Simulation summary

orthorhombic Ba₂AgSi₃ [Fddd, orthorhombic], valence-band holes; r²SCAN+SOC (remark: The undoped crystal's own electrons and holes change the coefficient by 10 μV/K or more up to 10¹⁹ per cm³ at 300 K, up to 10²⁰ at 600 K and up to 10²¹ at 900 K, and the second set's often at heavier doping and lower temperature too. Those values, of which some even have their sign reversed, hang on the gap, and on giving electrons and holes the same relaxation time. r2SCAN usually makes a gap too narrow. HSE06 gives these bands a gap of 0.17 eV); Seebeck coefficient α for a doping density of 1e+18/cm³ at 900 K: -70 uV/K; Seebeck coefficient α for a doping density of 1e+19/cm³ at 900 K: -66 uV/K; Seebeck coefficient α for a doping density of 1e+20/cm³ at 900 K: -29 uV/K; Seebeck coefficient α for a doping density of 1e+21/cm³ at 900 K: 93 uV/K